| crystal | system | theory | remark | result |
|---|---|---|---|---|
| surface reaction NHN_ads → NH_ads + N_ads on single-crystal Rh(211) | - | harmonic transition-state theory on RPBE//rev-vdW-DF2 | - | log10 k$_{f}$(200 °C) in s⁻¹ 8.6; log10 k$_{f}$(300 °C) in s⁻¹ 9.4; log10 k$_{f}$(400 °C) in s⁻¹ 10.0; base-10 logarithm of the per-site reverse rate constant in s⁻¹ at 300 °C and unit coverages 0.0 |
| elementary step cyclo[CCCH$_{2}$CH$_{2}$CH(O)CHCH$_{2}$CH$_{2}$]* → cyclo[CCCH$_{2}$CH$_{2}$CCH(O)CH$_{2}$CH$_{2}$]* + H* on the Ir(211) surface | - | harmonic transition-state theory on optB88-vdW//rev-vdW-DF2 | the same calculation in rev-vdW-DF2 missed its lab check on barriers | log10 k$_{f}$(200 °C) in s⁻¹ 4.1; log10 k$_{f}$(300 °C) in s⁻¹ 5.7; log10 k$_{f}$(400 °C) in s⁻¹ 6.8; base-10 logarithm of the per-site reverse rate constant in s⁻¹ at 300 °C and unit coverages 5.1 |
| MoO(NH$_{3}$)(OH)(ad) → MoO$_{2}$(NH$_{3}$)(ad) + H(ad) on β-Mo$_{2}$N(001) (Mo/N-terminated) | - | harmonic transition-state theory on r2SCAN+rVV10//rev-vdW-DF2 | the same calculation in rev-vdW-DF2 missed its lab check on barriers | log10 k$_{f}$(200 °C) in s⁻¹ 5.5; log10 k$_{f}$(300 °C) in s⁻¹ 6.8; log10 k$_{f}$(400 °C) in s⁻¹ 7.7; base-10 logarithm of the per-site reverse rate constant in s⁻¹ at 300 °C and unit coverages 0.4 |
| the reaction H2* → 2 H* on Mo(110) precovered with 2.3 (Cp) per nm² | 1.75 nm² cell | harmonic transition-state theory on rev-vdW-DF2 | this method missed its lab check on clean surfaces' barriers; an adsorbed state may be short-lived | log10 k$_{f}$(200 °C) in s⁻¹ 13.0; log10 k$_{f}$(300 °C) in s⁻¹ 13.1; log10 k$_{f}$(400 °C) in s⁻¹ 13.1 |
| elementary step CH$_{3}$OH* → CH$_{2}$OH* + H* on the Si-terminated (011) surface of PtSi (axes b < a < c) | - | harmonic transition-state theory on RPBE//rev-vdW-DF2 | - | log10 k$_{f}$(200 °C) in s⁻¹ -0.4; log10 k$_{f}$(300 °C) in s⁻¹ 2.0; log10 k$_{f}$(400 °C) in s⁻¹ 3.7; base-10 logarithm of the per-site reverse rate constant in s⁻¹ at 300 °C and unit coverages -3.9; log10 of the probability of reaction per surface impingement from the gas at 300 °C -12.7 |
| bond scission in SiClF* yielding SiCl* + F* on hexagonal MoSi$_{2}$(10$\bar{1}$1) terminated by Si atoms | - | harmonic transition-state theory on rev-vdW-DF2 | this method missed its lab check on barriers | log10 k$_{f}$(200 °C) in s⁻¹ 8.9; log10 k$_{f}$(300 °C) in s⁻¹ 9.5; log10 k$_{f}$(400 °C) in s⁻¹ 9.9; base-10 logarithm of the per-site reverse rate constant in s⁻¹ at 300 °C and unit coverages 9.0 |
| reaction SiHCl2* → SiCl2* + H* on Si-terminated ZrSi2(021) (axes c < a < b) | - | harmonic transition-state theory on RPBE//rev-vdW-DF2 | the barrier may be too low, as DFT didn't follow the whole path | log10 k$_{f}$(200 °C) in s⁻¹ 7.3; log10 k$_{f}$(300 °C) in s⁻¹ 8.3; log10 k$_{f}$(400 °C) in s⁻¹ 9.0; base-10 logarithm of the per-site reverse rate constant in s⁻¹ at 300 °C and unit coverages 4.7 |
| NiSi(010) surface step HCO(ad) → CO(ad) + H(ad) (Ni/Si-terminated, cell edges b < a < c) | - | harmonic transition-state theory on optB88-vdW//rev-vdW-DF2 | the same calculation in rev-vdW-DF2 missed its lab check on barriers | log10 k$_{f}$(200 °C) in s⁻¹ 1.4; log10 k$_{f}$(300 °C) in s⁻¹ 3.5; log10 k$_{f}$(400 °C) in s⁻¹ 5.0; base-10 logarithm of the per-site reverse rate constant in s⁻¹ at 300 °C and unit coverages 4.1 |
| the reaction Al(CH3)2Cl* → Al(CH3)Cl* + CH3* on Al/Ir-terminated IrAl(110) | - | harmonic transition-state theory on RPBE//rev-vdW-DF2 | only an estimate, as no saddle converged | log10 k$_{f}$(200 °C) in s⁻¹ 13.0; log10 k$_{f}$(300 °C) in s⁻¹ 13.1; log10 k$_{f}$(400 °C) in s⁻¹ 13.1; base-10 logarithm of the per-site reverse rate constant in s⁻¹ at 300 °C and unit coverages 9.0; log10 of the probability of reaction per surface impingement from the gas at 300 °C 0.0 |
| surface reaction CH$_{3}$N(CH)CH$_{2}$CH$_{2}$N(CH$_{3}$)CH$_{3}$_ads → CH$_{3}$N(CH)CH$_{2}$CH$_{2}$N(CH$_{2}$)CH$_{3}$_ads + H_ads on CoAl(110), Al/Co termination | - | harmonic transition-state theory on RPBE//rev-vdW-DF2 | - | log10 k$_{f}$(200 °C) in s⁻¹ -1.1; log10 k$_{f}$(300 °C) in s⁻¹ 1.1; log10 k$_{f}$(400 °C) in s⁻¹ 2.7; base-10 logarithm of the per-site reverse rate constant in s⁻¹ at 300 °C and unit coverages 5.5 |
| reaction RuCp2* → Ru(Cp)* + (Cp)* on Ru(10-11) | - | harmonic transition-state theory on rev-vdW-DF2 | this method missed its lab check on barriers; the saddle is mainly another motion than the bond's breaking | log10 k$_{f}$(200 °C) in s⁻¹ 0.1; log10 k$_{f}$(300 °C) in s⁻¹ 2.4; log10 k$_{f}$(400 °C) in s⁻¹ 3.9; base-10 logarithm of the per-site reverse rate constant in s⁻¹ at 300 °C and unit coverages -24.8; log10 of the probability of reaction per surface impingement from the gas at 300 °C -2.3 |
| the reaction WF* → W* + F* on W(110) | - | harmonic transition-state theory on RPBE//rev-vdW-DF2 | - | log10 k$_{f}$(200 °C) in s⁻¹ 0.5; log10 k$_{f}$(300 °C) in s⁻¹ 2.6; log10 k$_{f}$(400 °C) in s⁻¹ 4.1; base-10 logarithm of the per-site reverse rate constant in s⁻¹ at 300 °C and unit coverages 10.4 |